Computed values

* Ag<sub>4</sub>AuZn<sub>5</sub> in P4/mmm: r2SCAN calculated band gap 0.00 eV
* Ac<sub>3</sub>GaSi<sub>3</sub> in Imm2: HSE06 calculated band gap 0.00 eV
* BaCe<sub>2</sub>ZnP<sub>4</sub> in Cmcm: r2SCAN+rVV10 calculated band gap 0.65 eV
* BaLaNiNbO<sub>6</sub> in P1: HSE06 calculated band gap 4.68 eV